First-principles data

Task: estimate the DFT (PBE) result for the (001) surface of B20 CoSi (space group P213) (8.9 Å film).
Answer: mean nearest-neighbor separation 2.310 Å, distance between the top and bottom atomic planes of the slab 7.342 Å and shortest interatomic distance d_min 2.290 Å

Task: estimate the DFT (PBE) result for the (10-10) surface of Pd-Ni compound PdNi (space group R-3m, No. 166) (6.2 Å thick film).
Answer: mean nearest-neighbor separation 2.500 Å, distance between the top and bottom atomic planes of the slab 5.058 Å and shortest interatomic distance d_min 2.396 Å

Q: What does DFT (PBE) give for the (110) surface of HfTiGe2Si2 (space group F222) (6.5 Å film)?
A: The mean nearest-neighbor separation is 2.509 Å, the distance between the top and bottom atomic planes of the slab is 6.175 Å and the shortest interatomic distance d_min is 2.435 Å.

Task: estimate the DFT (PBEsol) result for the (110) surface of manganese cobalt aluminum silicide MnCoAlSi (space group F-43m, No. 216) (7.9 Å thick film) (remark: doubtful).
Answer: mean nearest-neighbor separation 2.381 Å, distance between the top and bottom atomic planes of the slab 6.368 Å and shortest interatomic distance d_min 2.350 Å